Calculated properties

Within PBE+D3(BJ), a P atom occupying a S lattice site (PS) (site 2 of 3) in trigonal Sb$_{2}$STe$_{2}$ in P3m1 (substituted fraction x = 1/9) is found to have a substitution energy of 1.04 eV.
Within r2SCAN, a Bi atom occupying a Se lattice site (BiSe) (next to 3 Ta) in hexagonal MoTaSe$_{4}$ in P$\bar{6}$m2 (substituted fraction x = 1/16) (remark: doubtful: it includes the strain energy of another functional's geometry) is found to have a substitution energy of 2.13 eV.